Computed values

Calculations on a sheet of CdBr2 with HSE06@PBE yield a theoretical min. direct gap of 4.401 eV.